Simulation summary

Br$_{2}$NbSe$_{2}$ (No. 12), 300 K by r²SCAN+rVV10 -> phonon frequency below which 50% of the heat is carried for a grain size of 100 nm 44 cm⁻¹, phonon frequency below which 90% of the heat is carried for a grain size of 100 nm 84 cm⁻¹
NiGeO3 (R-3), at 600 K by r²SCAN+U -> phonon frequency below which 50% of the heat is carried for a grain size of 100 nm 113 cm⁻¹, phonon frequency below which 90% of the heat is carried for a grain size of 100 nm 253 cm⁻¹
BeF$_{4}$Na$_{2}$ (No. 14), 300 K by r2SCAN -> phonon frequency below which 50% of the heat is carried for a grain size of 100 nm 52 cm⁻¹, phonon frequency below which 90% of the heat is carried for a grain size of 100 nm 190 cm⁻¹
MgO$_{4}$ZnZr (No. 74), 300 K by r2SCAN -> phonon frequency below which 50% of the heat is carried for a grain size of 100 nm 91 cm⁻¹, phonon frequency below which 90% of the heat is carried for a grain size of 100 nm 248 cm⁻¹